DFT results

transition-state theory on RPBE//r2SCAN+rVV10 gives the reaction O-Ta(NMe2)4* → O-Ta(NMe2)2(NMeCH2)* + HNMe2 (hydrogen transfer between ligands; following O-H* + Ta(NMe2)5 → O-Ta(NMe2)4* + HNMe2; the grafted Ta is bonded to one O of the surface) on (101) face of α-cristobalite (SiO2) bearing 4.9 single silanols (≡Si–OH) per square nanometre (in-plane supercell area of 1.63 nm²) (remark: not checked against measurements; a lower path may exist) a log10 of the barrier-crossing rate constant (k in s⁻¹) at 100 °C of -5.0, a log10 of the barrier-crossing rate constant (k in s⁻¹) at 200 °C of -1.2, a log10 of the barrier-crossing rate constant (k in s⁻¹) at 300 °C of 1.3 and a log10 of the barrier-crossing rate constant (k in s⁻¹) at 400 °C of 3.0.

transition-state theory on RPBE//r2SCAN+rVV10 predicts that the reaction SiH3* → SiH2* + H* (further dissociation; following SiH3(NiPr2) → SiH3* + NiPr2*; the grafted Si is bonded to one Ge of the surface) on bare Ge(100), with buckled dimers (p(2×2)) (A = 1.28 nm² per surface cell) (remark: not checked against measurements; a lower path may exist; a spin crossing wasn't calculated; a structure isn't fully relaxed; its electronic state is in doubt) has a log10(k/s⁻¹) at 100 °C of -4.0, a log10(k/s⁻¹) at 200 °C of -0.4, a log10(k/s⁻¹) at 300 °C of 2.0 and a log10(k/s⁻¹) at 400 °C of 3.7.

transition-state theory on HSE06-D3(BJ)//r2SCAN+rVV10 predicts that the reaction O-H* + WF6 → O-WF5* + HF (first ligand exchange) on hydroxylated rutile SnO2(110), with 4.7 terminal OH and 4.7 bridging OH per nm² (1.29 nm² cell) (remark: r2SCAN+rVV10 missed its lab check on barriers; sensitive to the slab's thickness; the products lie above the transition state) has a log10 k_int (k_int in s⁻¹, from an intermediate) at 100 °C of 4.2, a log10 k_int (k_int in s⁻¹, from an intermediate) at 200 °C of 6.2, a log10 k_int (k_int in s⁻¹, from an intermediate) at 300 °C of 7.5 and a log10 k_int (k_int in s⁻¹, from an intermediate) at 400 °C of 8.4.

transition-state theory on rev-vdW-DF2//r2SCAN+rVV10 gives the etch step (*Ge)(*Si)GeCl2 → the surface without it + GeCl2(g) (GeCl2 leaving; once the site has reacted with 1 HCl) on Si0.5Ge0.5(100)-2×1 with one Cl saturating the dangling bond of each dimer atom (at the Ge that starts bonded to Cl at 2.17, Cl at 2.18, Si at 2.41 and Ge at 2.45 Å, whose 2.41 Å bond breaks, whose 2.45 Å bond breaks, 1.22 nm² cell) (remark: r2SCAN+rVV10 missed its lab check on barriers; includes the strain of a crowded layer; one random arrangement of the alloy; the products lie above the transition state) a log10 of the barrier-crossing rate constant in s⁻¹ at 25 °C of -4.7, a log10 of the barrier-crossing rate constant in s⁻¹ at 250 °C of 3.1 and a log10 of the barrier-crossing rate constant in s⁻¹ at 600 °C of 7.3.

transition-state theory on RPBE//r2SCAN+rVV10 predicts that the reaction N-H* + TiBr4 → N-TiBr3* + HBr (first ligand exchange) on NH-terminated TiN(111) with NH at every N site of the next layer (A = 0.93 nm² per surface cell) (remark: r2SCAN+rVV10 missed its lab check on barriers; a higher saddle may lie on the way; a lower path may exist) has a common logarithm of the rate constant in s⁻¹ for the adsorbed reactant to cross the barrier at 400 °C of 0.5.

transition-state theory on rev-vdW-DF2//r2SCAN+rVV10 gives the reaction H2O → OH* + H* (dissociative adsorption) on uncovered rutile TiO2(110) (A = 1.15 nm² per surface cell) (remark: r2SCAN+rVV10 missed its lab check on barriers; sensitive to the slab's thickness) a common logarithm of the rate constant in s⁻¹ for the adsorbed reactant to cross the barrier at 100 °C of 11.3, a common logarithm of the rate constant in s⁻¹ for the adsorbed reactant to cross the barrier at 200 °C of 11.6, a common logarithm of the rate constant in s⁻¹ for the adsorbed reactant to cross the barrier at 300 °C of 11.7 and a common logarithm of the rate constant in s⁻¹ for the adsorbed reactant to cross the barrier at 400 °C of 11.8.

transition-state theory on HSE06-D3(BJ)//r2SCAN+rVV10 gives the reaction O-H* + VO(OiPr)3 → O-VO(OiPr)2* + iPrOH (first ligand exchange) on hydroxylated α-Al2O3(0001), with 15.3 bridging OH per nm² (1.37 nm² cell) (remark: r2SCAN+rVV10 missed its lab check on barriers) a common logarithm of the rate constant in s⁻¹ for the adsorbed reactant to cross the barrier at 100 °C of -2.0, a common logarithm of the rate constant in s⁻¹ for the adsorbed reactant to cross the barrier at 200 °C of 1.0, a common logarithm of the rate constant in s⁻¹ for the adsorbed reactant to cross the barrier at 300 °C of 2.9 and a common logarithm of the rate constant in s⁻¹ for the adsorbed reactant to cross the barrier at 400 °C of 4.3.

transition-state theory on ωB97M-V//r2SCAN+rVV10 gives the ligand transfer F* + MoO2Cl2 → Cl* + MoO2FCl, which hands Cl to a top La atom (originally bonded to 9 F) on (0001) LaF3 (surface area of 1.33 nm² per cell) (remark: r2SCAN+rVV10 missed its lab check on barriers; a higher saddle may lie on the way; a lower path may exist; the products lie above the transition state) a lg(k/s⁻¹) at 150 °C, reactant already adsorbed of 10.5, a lg(k/s⁻¹) at 250 °C, reactant already adsorbed of 10.9 and a lg(k/s⁻¹) at 350 °C, reactant already adsorbed of 11.1.

transition-state theory on HSE06-D3(BJ)//r2SCAN+rVV10 gives the reaction Si-H* + Al(OMe)3 → Si-Al(OMe)2* + MeOH (ligand exchange on a hydrogen-ended surface) on Si(100)-(2×1), with one H on each dimer atom (1.18 nm² cell) (remark: not checked against measurements; the products lie above the transition state) a lg(k/s⁻¹) for passage over the barrier from the adsorbed state at 100 °C of 1.5, a lg(k/s⁻¹) for passage over the barrier from the adsorbed state at 200 °C of 3.9, a lg(k/s⁻¹) for passage over the barrier from the adsorbed state at 300 °C of 5.5 and a lg(k/s⁻¹) for passage over the barrier from the adsorbed state at 400 °C of 6.7.

transition-state theory on r2SCAN+rVV10 predicts that the reaction Br* + H* → HBr(g) (recombinative desorption) at an adatom and the nearest rest atom (Ge-Br and Sn-H) on otherwise clean Ge(111)-2×2 with adatoms (1.66 nm² cell) (remark: this method missed its lab check on barriers; the products lie above the transition state) has a log10(k/s⁻¹) at 300 °C of 4.7, a log10(k/s⁻¹) at 400 °C of 5.9 and a log10(k/s⁻¹) at 500 °C of 6.9.

transition-state theory on HSE06-D3(BJ)//r2SCAN+rVV10 predicts that the reaction N-Zr(NH2)(NMe2)2* + NH3 → N-Zr(NH2)2(NMe2)* + HNMe2 (co-reactant's ligand exchange; following N-H* + Zr(NMe2)4 → N-Zr(NMe2)3* + HNMe2 and then N-Zr(NMe2)3* + NH3 → N-Zr(NH2)(NMe2)2* + HNMe2; the grafted Zr is bonded to one NH and one NH2 of the surface) on β-Si3N4(0001) with 6.0 NH2 and 6.0 NH per nm² (1.50 nm² cell) (remark: r2SCAN+rVV10 missed its lab check on barriers; the products lie above the transition state) has a lg(k/s⁻¹) for passage over the barrier from the adsorbed state at 300 °C of 6.8 and a lg(k/s⁻¹) for passage over the barrier from the adsorbed state at 400 °C of 7.7.

transition-state theory on rev-vdW-DF2//r2SCAN+rVV10 gives the reaction CH3(g) + H* → CH4(g) (abstraction by a radical) at a surface N adatom on H-passivated AlN(0001) (2×2) surface with N adatoms (A = 1.00 nm² per surface cell) (remark: r2SCAN+rVV10 missed its lab check on barriers; a higher saddle may lie on the way; an electron probably moves on adsorption; the barrier may be largely the molecule's release from another site; the surface has already gained unpaired spins) a common logarithm of the rate constant in s⁻¹ for the adsorbed reactant to cross the barrier at 1100 °C of 10.3, a common logarithm of the rate constant in s⁻¹ for the adsorbed reactant to cross the barrier at 1350 °C of 10.8 and a common logarithm of the rate constant in s⁻¹ for the adsorbed reactant to cross the barrier at 1600 °C of 11.1.